{"formula": "polar orthorhombic (Pca21) ZrO2 with Al on 12.5% of the cation sites and Nb on 12.5% of the cation sites", "case": "stress-free, one quasi-random Zr24Al4Nb4O64 cell, uniform polarization reversal through the tetragonal structure", "xc": "HSE06 on r2SCAN+rVV10 geometries", "remark": "not checked against measurements; the tetragonal structure is distorted; the reversed state isn't stable", "ΔE‡ to reach the t phase [meV per formula unit]": 3.5}
{"formula": "polar orthorhombic (Pca21) ZrO2 with Pb on 6.25% of the cation sites and compensating vacancies on 3.12% of the O sites", "case": "0 GPa, one Zr30Pb2O62 quasirandom supercell, spatially uniform +P to −P switching, tetragonal pathway", "xc": "HSE06 on r2SCAN+rVV10 geometries", "remark": "not checked against measurements; the tetragonal structure is distorted; the reversed state isn't stable", "ΔE‡ to reach the t phase [meV per formula unit]": 37.8}
{"formula": "polar orthorhombic (Pca21) ZrO2 with Gd on 12.5% of the cation sites and compensating vacancies on 3.12% of the O sites", "case": "stress-free, one quasi-random Zr28Gd4O62 cell, uniform polarization reversal through the tetragonal structure", "xc": "r2SCAN+rVV10", "remark": "not checked against measurements; a more distorted form of the stress-free polar phase is lower; the tetragonal structure is distorted; the reversed state isn't stable", "ΔE‡ to reach the t phase [meV per formula unit]": 6.0}
{"formula": "polar orthorhombic (Pca21) HfO2 with Y on 12.5% of the cation sites, Ge on 6.25% of the cation sites and compensating vacancies on 3.12% of the O sites", "case": "stress-free, one quasi-random Hf26Y4Ge2O62 cell, uniform polarization reversal through the tetragonal structure", "xc": "HSE06 on r2SCAN+rVV10 geometries", "remark": "not checked against measurements; the tetragonal structure is distorted; the reversed state isn't stable", "ΔE‡ to reach the t phase [meV per formula unit]": 23.4}